{"compound": "fluorine-terminated m-ZrO2(-111) with a F surface density of 18.0 nm⁻²", "system": "reaction Zr(Me2amd)* + 3 F* → Zr vacancy + ZrF3(Me2amd)(g) (Me2amd = N,N'-dimethylacetamidinate) at a top Zr atom (originally bonded to 6 F; already out on the surface, 6.4 Å from its lattice site), rebuilt surface structure, A_cell = 1.33 nm²", "method": "rev-vdW-DF2//r²SCAN+rVV10", "remark": "not checked against measurements; includes a rearrangement of the surface; the surface has many rebuilt forms, and lower ones may exist; the surface is metastable, as it has a lower form", "desorption energy of the etch product [eV]": 2.39}